Within vdW-DF3-opt2, Fe3Ir (space group P63/mmc) (+3% biaxial strain in the (0001) plane) is found to have a density of states within about 0.2 eV of the Fermi level of 1.323 states/eV per atom.
TaPtSSe3 (space group P3m1) was studied in LDA (VWN), where its density of states within about 0.2 eV of the Fermi level equals 0.388 states/eV per atom.
BaSrRh2O6 (space group P3m1) was studied in rSCAN, where its density of states within about 0.2 eV of the Fermi level equals 0.572 states/eV per atom.
CrPt4CoP (space group P4/mmm) was studied in PBEsol+SOC (remark: doubtful), where its density of states within about 0.2 eV of the Fermi level equals 1.071 states/eV per atom, its largest spin moment on one atom equals 2.523 μB and its largest orbital moment on one atom, in size equals 0.121 μB.
tetragonal In3Ni4 (space group No. 139) was studied in DFT (PBEsol) (remark: doubtful), where its density of states within about 0.2 eV of the Fermi level equals 0.704 states/eV per atom.
cubic Co2NbSi (space group No. 225) was studied in DFT (PBEsol), where its density of states within about 0.2 eV of the Fermi level equals 1.125 states/eV per atom, its mean Fermi velocity equals 1.841 10⁵ m/s, its spin polarisation near the Fermi level equals -61.08 % and its largest spin moment on one atom equals 0.775 μB.
tetragonal Al2AuSrGe (space group No. 107) was studied in BEEF-vdW, where its density of states within about 0.2 eV of the Fermi level equals 0.270 states/eV per atom.
monoclinic RuGe (space group No. 12) (uniaxial strain ε = +1% along [001]) was studied in optPBE-vdW, where its density of states within about 0.2 eV of the Fermi level equals 0.724 states/eV per atom.
trigonal Zn2Cr4CS (space group No. 164) was studied in PBEsol+SOC (remark: not the ground state), where its density of states within about 0.2 eV of the Fermi level equals 0.875 states/eV per atom, its largest spin moment on one atom equals 0.680 μB and its largest orbital moment on one atom, in size equals 0.008 μB.
Within DFT-LDA, tetragonal Ir4Cr (space group No. 87) (with the lattice vectors of CrCo4) is found to have a density of states within about 0.2 eV of the Fermi level of 0.632 states/eV per atom.
Within rSCAN, orthorhombic Cr3B4 (space group No. 71) (under 8 GPa pressure) is found to have a density of states within about 0.2 eV of the Fermi level of 0.585 states/eV per atom.
Within vdW-DF-cx, rhombohedral LiCuPdLa (space group No. 160) (sheared by +3.6% between the [11-20] and [1-100] axes) is found to have a density of states within about 0.2 eV of the Fermi level of 0.496 states/eV per atom and a mean Fermi velocity of 4.337 10⁵ m/s.